Calculated properties

The etch step (*Ge)2(*GeH)SiH + F2(g) → (*Ge)(*GeH)SiHF + *GeF (F2 breaking the Si-Ge back bond; Ge in place of three of the site's Si neighbours) on Si(100) 2×1 with both atoms of every dimer bearing one H (1.18 nm^2 surface supercell) was studied in r2SCAN+rVV10, where its new Si–F bond length in the product equals 1.60 Å and its new Ge–F bond length in the product equals 1.80 Å. Within DFT (r2SCAN), a Zn atom (bonded to 5 O; 3.62 Å from the defect) at interstitial H (charge -1; as H on metal; nearest metals In at 1.9 Å, In at 2.0 Å, Ga at 2.8 Å, Ga at 3.0 Å and In at 3.5 Å) in amorphous 3:2:1 indium-gallium-zinc oxide (remark: not checked against measurements; a learned potential made the glass; the structure isn't a minimum in HSE06; usually not the lowest form at this charge; without the cell's charged background, about 0.2 eV higher per unit of positive charge; with the core hole its sign may differ) is found to have an initial-state Zn 1s core-level binding energy shift relative to the Zn average in the defect-free film of 0.16 eV and a Zn 1s binding energy shift in the initial-state approximation, relative to the same atom without the defect of 0.11 eV. Within ωB97M-V/SMD//B3LYP-D4 with no outer waters, [GeF3]⁻ dissolved in water (singlet trigonal-pyramidal species) is found to have an energy of the highest occupied molecular orbital of -9.183 eV, a lowest unoccupied molecular orbital (LUMO) energy (state may be diffuse) of 1.457 eV, a continuum solvation free energy ΔG_solv of -241.1 kJ/mol and a dipole moment about the center of mass of 4.05 D. Within r2SCAN + transition-state theory with r2SCAN vibrations, orthorhombic HfAl (space group Cmcm) (stoichiometric composition) (remark: this method missed its lab check on diffusion in compounds; a lower path may exist) is found to have an Arrhenius activation energy of the a-axis net-transport diffusion coefficient (not the tracer one) of Al at 300 °C of 3.59 eV, a log₁₀(Da / cm² s⁻¹) for net Al transport at 100 °C (non-tracer) of -49.1, a log₁₀(Da / cm² s⁻¹) for net Al transport at 300 °C (non-tracer) of -32.1, a log₁₀(Da / cm² s⁻¹) for net Al transport at 400 °C (non-tracer) of -27.4, an a-axis diffusion prefactor D0 for net transport of aluminum, not tracer of 0.3 cm²/s and an activation volume for net-transport (non-tracer) diffusion of Al along the a axis of 0.16 atomic volumes. cubic tantalum (Ta) (space group Im-3m) ([110] tensile deformation with full transverse and shear relaxation) was studied in DFT (r2SCAN) (remark: past the first instability in r2SCAN), where its lateral strain ε_lat normal to the plane containing the load axis and [001] at 40% longitudinal tensile strain equals -4.6 %. the gas-phase oxygen transfer Ir(MeCp) + N2O → IrO(MeCp) + N2 was studied in ωB97X-D3(BJ), where its molar reaction entropy ΔrS at T = 298 K and p = 1 bar equals -24.5 J/(mol K) and its ΔZPE_rxn equals 0.1 kJ/mol. An O atom (bonded to 1 In and 2 Ga at 1.83 to 2.15 Å) in amorphous In-Ga-Zn oxide (In:Ga:Zn = 2:3:1) (defect-free, quenched sample 1) was studied in LAK on r2SCAN geometries (remark: such values missed their lab check; a learned potential made the glass), where its NQCC C_Q for ¹⁷O equals 4.99 MHz. the reaction 1/2 [RhCl(CO)2]2(g) + 1/4 Si2H6(g) → Rh(s) + 1/2 SiCl2(g) + 2 CO(g) + 3/4 H2(g) was studied in RPBE//rev-vdW-DF2 (remark: this method missed its lab check, putting depositions too far uphill), where its E_elec(products) − E_elec(reactants) equals 1.59 eV, its reaction free energy ΔG(T = 200 °C, pi = 1 bar for each gas) equals -0.20 eV, its reaction free energy ΔG(T = 300 °C, pi = 1 bar for each gas) equals -0.54 eV and its reaction free energy ΔG(T = 400 °C, pi = 1 bar for each gas) equals -0.87 eV. gaseous GeH3Br⁻ (doublet, anion of: bromogermane) was studied in ωB97X-D3(BJ), where its Hirshfeld charge q(Ge) equals -0.05 e, its least positive Hirshfeld partial charge among the hydrogen atoms equals -0.14 e, its most positive Hirshfeld charge on a single H atom equals -0.12 e, its Hirshfeld charge q(Br) equals -0.58 e, its Hirshfeld spin density on Ge equals 0.59 and its lowest spin population on an individual hydrogen atom from Hirshfeld analysis equals 0.03. the gas-phase reaction Ca(dmamp)2 → Ca(dmamp) + dmamp (dmamp: 1-dimethylamino-2-methyl-2-propoxo) was studied in PBE0-D3(BJ), where its reactant Ca-O distance to the leaving group equals 2.124 Å, its reactant Ca-N distance to the leaving group equals 2.510 Å, its Σ(Wiberg-Mayer bond orders) to the leaving ligand equals 0.38, its Σq_Bader over the atoms of the leaving ligand, reactant state equals -0.80 e and its De to unrelaxed fragments equals 480 kJ/mol. an extra Ba atom in hydrogenated amorphous silicon carbonitride (SiCN:H) with 39% H (Fermi level at mid-gap) was studied in PBEsol on r2SCAN geometries (remark: not checked against measurements; the glass is a bond-switching model; no lower charge was tried), where its most stable charge state equals 0.00 e. Within rev-vdW-DF2//r2SCAN+rVV10, EtNH2 adsorbed on amorphous HfO2 with 6.7 OH per nm² (coverage 0.84 per nm², intact) (remark: not checked against measurements; one small patch, and a learned potential made the glass) is found to have an electronic adsorption energy ΔE_ads, exothermic negative of -1.17 eV.